r2SCAN meta-GGA run on NbNi4Au in F-43m finished: Fermi-level DOS projected onto Nb 4d orbitals (per eV per Nb atom) = 0.41, Fermi-level DOS projected onto Ni 3d orbitals (per eV per Ni atom) = 0.68, Fermi-level DOS projected onto Au 5d orbitals (per eV per Au atom) = 0.052
r2SCAN meta-GGA run on BaPdIn₄ in #63 finished: real dielectric function ε1(633 nm) = -15, ε2 at 633 nm = 16